Calculated properties

[rev-vdW-DF2] RuBi2 (space group Pnnm, No. 58): average DOS within approximately ±0.2 eV of the Fermi level = 0.293 states/eV per atom, Hill-averaged shear modulus G_H = 53.79 GPa, Young's modulus E in the Hill approximation = 134.7 GPa, Voigt-Reuss-Hill Poisson ratio ν_VRH = 0.252, polycrystalline longitudinal sound velocity = 3.776 km/s, v_t (polycrystal) = 2.174 km/s
[DFT (PBEsol)] Ru2Ir2Co (space group R3m, No. 160): average DOS within approximately ±0.2 eV of the Fermi level = 1.103 states/eV per atom, electron spin polarization in an energy window around E_F = -9.23 %, largest on-site spin moment = 1.325 Bohr magnetons
[DFT (PBE)] rhodium aluminide (space group P6_3/mmc, No. 194): average DOS within approximately ±0.2 eV of the Fermi level = 0.679 states/eV per atom
[AM05] MnFe3Pt2Pd2 (space group Pmmm, No. 47): average DOS within approximately ±0.2 eV of the Fermi level = 1.136 states/eV per atom, electron spin polarization in an energy window around E_F = -42.40 %, largest on-site spin moment = 3.202 Bohr magnetons
[rev-vdW-DF2] TiMoTe4 (space group P-6m2, No. 187), +2% strain applied along the [1-100] axis: average DOS within approximately ±0.2 eV of the Fermi level = 0.334 states/eV per atom, strain energy per atom = 2.477 meV per atom, uniaxial stress (tension positive) = 1.617 GPa
[DFT (PBE)] ZrTa2VN4 (space group Cmmm), at 3 GPa: average DOS within approximately ±0.2 eV of the Fermi level = 0.474 states/eV per atom, electron spin polarization in an energy window around E_F = 5.02 %
[AM05] iron (space group Fm-3m, No. 225): average DOS within approximately ±0.2 eV of the Fermi level = 1.632 states/eV per atom, Fermi velocity averaged over the Fermi surface = 3.773 10⁵ m/s, electron spin polarization in an energy window around E_F = -6.78 %, Hill-averaged shear modulus G_H = 190.5 GPa, Young's modulus E in the Hill approximation = 476.1 GPa, C11 = 468.3 GPa [lab value: Fe (Im-3m): Young's modulus 211.4 GPa (293 K, soft); Fe (bcc, Im-3m): shear modulus 83 GPa]
[DFT (r2SCAN)] titanium monoxide (space group P4_2/mmc, No. 131), at p = 10 GPa (remark: doubtful): average DOS within approximately ±0.2 eV of the Fermi level = 0.470 states/eV per atom